SrZnIn3 [I4mm] was studied in r²SCAN, where its interband ε2 (3 eV) equals 16 and its interband ε2 (5 eV) equals 3.6.
Ca8InPt2 [#12] was studied in r²SCAN, where its interband ε2 (0.5 eV) equals 52, its interband ε2 (0.75 eV) equals 39, its interband ε2 (1 eV) equals 32, its interband ε2 (1.25 eV) equals 25, its interband ε2 (1.5 eV) equals 20 and its interband ε2 (2 eV) equals 10.
Within r²SCAN, CoErIn5 [#123] is found to have an interband ε2 (3 eV) of 18 and an interband ε2 (5 eV) of 7.0.
Ca2HfSb4Y [#10] was studied in r2SCAN+rVV10, where its interband ε2 (3 eV) equals 6.2 and its interband ε2 (5 eV) equals 9.7.
Within r²SCAN, Rh2Zn [#12] is found to have an interband ε2 (0.5 eV) of 110, an interband ε2 (0.75 eV) of 65, an interband ε2 (1 eV) of 56, an interband ε2 (1.25 eV) of 50, an interband ε2 (1.5 eV) of 45 and an interband ε2 (2 eV) of 32.
Ir3Pt [#123] was studied in r²SCAN, where its interband ε2 (0.5 eV) equals 193, its interband ε2 (0.75 eV) equals 141, its interband ε2 (1 eV) equals 71, its interband ε2 (1.25 eV) equals 48, its interband ε2 (1.5 eV) equals 37 and its interband ε2 (2 eV) equals 30.
Cu2NbPd8 [#12] was studied in r²SCAN, where its interband ε2 (0.5 eV) equals 84, its interband ε2 (0.75 eV) equals 71, its interband ε2 (1 eV) equals 64, its interband ε2 (1.25 eV) equals 58, its interband ε2 (1.5 eV) equals 47 and its interband ε2 (2 eV) equals 30.
Ca2Ni3RuSi4 [P-4m2] was studied in r²SCAN, where its interband ε2 (0.5 eV) equals 54, its interband ε2 (0.75 eV) equals 37, its interband ε2 (1 eV) equals 30, its interband ε2 (1.25 eV) equals 32, its interband ε2 (1.5 eV) equals 28 and its interband ε2 (2 eV) equals 17.